Simulation summary

HSE06+SOC gives the In₀.₆₈₇₅Al₀.₃₁₂₅As₀.₁₂₅Sb₀.₈₇₅/InAlSb (In content 25%) heterojunction on a (001) In₀.₅Al₀.₅Sb substrate a CBO (In₀.₂₅Al₀.₇₅Sb − In₀.₆₈₇₅Al₀.₃₁₂₅As₀.₁₂₅Sb₀.₈₇₅) of 0.611 eV, a VBO (In₀.₆₈₇₅Al₀.₃₁₂₅As₀.₁₂₅Sb₀.₈₇₅ − In₀.₂₅Al₀.₇₅Sb) of 0.107 eV, a calculated band gap of In₀.₆₈₇₅Al₀.₃₁₂₅As₀.₁₂₅Sb₀.₈₇₅ of 0.569 eV and a calculated band gap of In₀.₂₅Al₀.₇₅Sb of 1.287 eV.

r²SCAN+rVV10 gives the tetragonal Fe₂B(001)/tetragonal AgYTe₂(001) interface a d_min (film–substrate) of 2.50 Å and an interface dipole (ID) of 1.34 eV.